triclinic HZO(101) [baddeleyite (-101)]/monoclinic titanium trisulfide (001) was studied in r2SCAN+rVV10 with HSE06 band edges, where its valence offset (film less substrate) equals -0.812 eV and its conduction offset (film less substrate) equals 3.47 eV. Within r2SCAN+rVV10 with HSE06 band edges, orthorhombic Sr3GeO(100)/cubic barium zirconate (110) is found to have a valence offset (film less substrate) of 4.57 eV and a conduction offset (film less substrate) of 0.550 eV. antiperovskite Sr3BiN(110)/trigonal BaMg2P2(0001) was studied in r2SCAN+rVV10 with HSE06 band edges, where its valence offset (film less substrate) equals 0.963 eV and its conduction offset (film less substrate) equals -0.0683 eV. Within r2SCAN+rVV10 with HSE06 band edges, zinc-blende beryllium telluride (110)/perovskite praseodymium scandate (100) (remark: 4f levels left out) is found to have a valence offset (film less substrate) of 3.05 eV and a conduction offset (film less substrate) of -0.630 eV. Within r2SCAN+rVV10 with HSE06 band edges, orthorhombic barium cerate (010)/cubic lead telluride (100) is found to have a valence offset (film less substrate) of -2.19 eV and a conduction offset (film less substrate) of 1.33 eV. Within r2SCAN+rVV10 with HSE06 band edges, Ia-3 La2O3(110) on P31c Si3N4(10-10) is found to have a valence offset (film less substrate) of -1.38 eV and a conduction offset (film less substrate) of -2.62 eV. Within r2SCAN+rVV10 with HSE06 band edges, orthorhombic indium(I) bromide (111)/hexagonal molybdenum ditelluride (0001) is found to have a valence offset (film less substrate) of 0.492 eV and a conduction offset (film less substrate) of 0.589 eV. cubic lead sulfide (100)/cubic cadmium telluride (100) was studied in r2SCAN+rVV10 with HSE06 band edges, where its valence offset (film less substrate) equals 0.115 eV and its conduction offset (film less substrate) equals -0.733 eV. Within r2SCAN+rVV10 with HSE06 band edges, cubic strontium telluride (100)/cubic boron arsenide (110), coincidence cell 2 is found to have a valence offset (film less substrate) of -0.267 eV and a conduction offset (film less substrate) of 0.177 eV. sillenite Bi12GeO20(110)/cubic lutetium oxide (110) was studied in r2SCAN+rVV10 with HSE06 band edges, where its valence offset (film less substrate) equals 0.585 eV and its conduction offset (film less substrate) equals -1.76 eV. Within r2SCAN+rVV10 with HSE06 band edges, cubic strontium fluoride (110)/cubic platinum diphosphide (100), coincidence cell 2 is found to have a valence offset (film less substrate) of -4.12 eV and a conduction offset (film less substrate) of 3.19 eV. perovskite neodymium scandate (001)/cubic rubidium auride (110) was studied in r2SCAN+rVV10 with HSE06 band edges (remark: 4f levels left out), where its valence offset (film less substrate) equals -2.49 eV and its conduction offset (film less substrate) equals 3.45 eV. tetragonal Ba2ZnN2(110)/cuprite cuprous oxide (110) was studied in r2SCAN+rVV10 with HSE06 band edges, where its valence offset (film less substrate) equals 0.543 eV and its conduction offset (film less substrate) equals -0.225 eV. Within r2SCAN+rVV10 with HSE06 band edges, tetragonal InGaSb2(001) [zincblende (100)]/cubic barium stannate (100) is found to have a valence offset (film less substrate) of 3.02 eV. cubic cadmium fluoride (111)/hexagonal boron nitride (0001) was studied in r2SCAN+rVV10 with HSE06 band edges, where its valence offset (film less substrate) equals -2.56 eV and its conduction offset (film less substrate) equals -2.85 eV. Within r2SCAN+rVV10 with HSE06 band edges, monoclinic zirconium triselenide (001)/monoclinic tantalum oxynitride (100) is found to have a valence offset (film less substrate) of 1.91 eV and a conduction offset (film less substrate) of -0.218 eV. Within r2SCAN+rVV10 with HSE06 band edges, tetragonal hafnium oxide (100)/pyrochlore calcium pyrotantalate (110), coincidence cell 3 is found to have a valence offset (film less substrate) of -1.72 eV and a conduction offset (film less substrate) of 0.870 eV. cubic carbon(111)/tetragonal magnesium fluoride (110) was studied in r2SCAN+rVV10 with HSE06 band edges, where its valence offset (film less substrate) equals 4.02 eV and its conduction offset (film less substrate) equals -0.306 eV. Within r2SCAN+rVV10 with HSE06 band edges, cubic carbon(111)/cubic boron arsenide (111)B is found to have a valence offset (film less substrate) of -1.22 eV and a conduction offset (film less substrate) of 2.33 eV. rhombohedral KHoS2(0001)/cubic barium stannate (100), coincidence cell 3 was studied in r2SCAN+rVV10 with HSE06 band edges (remark: 4f levels left out), where its valence offset (film less substrate) equals 2.09 eV and its conduction offset (film less substrate) equals 2.69 eV. cubic potassium hexachloropalladate(IV) (111)/cubic barium telluride (100) was studied in r2SCAN+rVV10 with HSE06 band edges, where its valence offset (film less substrate) equals -1.48 eV and its conduction offset (film less substrate) equals -1.38 eV. Within r2SCAN+rVV10 with HSE06 band edges, α-Mg3Sb2(10-11)/tin selenide (100) (Pnma) is found to have a valence offset (film less substrate) of 0.891 eV and a conduction offset (film less substrate) of 0.426 eV. tetragonal cadmium tin arsenide (101)/tetragonal tin dioxide (110) was studied in r2SCAN+rVV10 with HSE06 band edges, where its valence offset (film less substrate) equals 3.05 eV and its conduction offset (film less substrate) equals 0.392 eV. tetragonal magnesium fluoride (110)/half-Heusler LiAlGe(110) was studied in r2SCAN+rVV10 with HSE06 band edges, where its valence offset (film less substrate) equals -7.56 eV and its conduction offset (film less substrate) equals 1.75 eV.